Computed values

Within HSE06 hybrid DFT, Cd on Ga's site next to Zn on Ga's site in wurtzite GaN in P63mc (charge 0, spin 1, about C1 symmetry, nucleus: Ga with 4 N at 1.90 to 1.95 Å, 3.36 Å from the atom with the most spin) (remark: the isotropic part lacks core polarization) is found to have an isotropic hyperfine parameter a(⁶⁹Ga) of -45.9 MHz and an anisotropic part (A∥ − a_iso)/2 of the ⁶⁹Ga hyperfine interaction of 0.86 MHz.